[r2SCAN+D3(BJ)] W2MoSe6 (P-6m2): volume = 21.1 Å^3/atom